r²SCAN predicts that an Au substitutional on Zn (site 1 of 4) in Hg2SeTe5Zn4 [P3m1] (sublattice concentration 1/12) has a lattice constant a of 4.359 Å, a lattice constant c of 21.74 Å, a mean distance from the doped site to its 4 nearest neighbours of 2.722 Å and a change in volume per atom of 0.052 %.
PBEsol+D3 gives Mg3HgTe3Se [R3m] a mean electron effective mass of 0.13 electron masses.
r²SCAN predicts that CdLi2Rb2Se4Zn [C222] has a bulk modulus of 27 GPa.
r2SCAN+D3(BJ)-ATM+SOC predicts that a neutral H interstitial in Al3W [C2/m] (simulation box of 32 atoms) has a density of states within about 0.4 eV of the Fermi level of 0.182 states/eV per atom.
r²SCAN gives a Te substitutional on Sb in Ca3InNSb2 [Immm] (sublattice concentration 1/10) a substitution energy of -1.33 eV.
HSE predicts that As substituting for Te (site 3 of 3) in Hg5SSeTe3 [Cm] (1 in 9) has a theoretical gap between filled and empty levels of 0.000 eV.
GGA-PBEsol gives a neutral La-on-Al antisite (4-fold site) in LaGaAl3 [I4mm] (45-atom cell, from the pure elements) a formation energy of 1.69 eV.
DFT-LDA gives Br6GeRbSc [P312] (remark: doubtful) a mean electron effective mass of 7.31 electron masses.
r²SCAN predicts that the (11-20) surface of Co3Mn3Si2 [R3m] (d_slab = 3.9 Å) has a mean distance to the nearest neighbour of 2.339 Å, a distance between the film's outermost nuclei of 3.008 Å and a shortest distance between two atoms of 2.240 Å.
DFT-LDA predicts that the (101) surface of CaCl3Rb [P4/mbm] (d_slab = 6.5 Å) has an ionization potential of 5.82 eV.
MS1 predicts that a neutral Sr-on-Ta antisite in Ba3SrTa2O9 [P63/m] (30-atom cell, from the pure elements) (remark: doubtful: it includes the strain energy of another functional's geometry) has a formation energy of 9.21 eV.
PBEsol+SOC predicts that the (11-20) surface of FeMn [P-6m2] (d_slab = 4.9 Å) (remark: doubtful) has a net magnetic moment of 1.04 μB per atom.